amorphous-phase Al3O3N, reaction Al-N + NH3 → Al-NH2 + H-N of one molecule with one Al-N bond, at one 1.92 Å bond picked as typical, with the attacked Al bonded to 2 O and 2 N, and the leaving N to 4 Al at angles of 100°, 101° and 113° to the bond, with the molecule beside it, before it reacts by r2SCAN+rVV10 (remark: a learned potential made the glass; other bonds change too) => r(Al_attacked–N_leaving) 1.93 Å, Al–N distance (attacked atom to the molecule's N) 3.01 Å, N(molecule)–H(transferred) distance 1.02 Å, separation between the departing nitrogen and the hydrogen being transferred 2.84 Å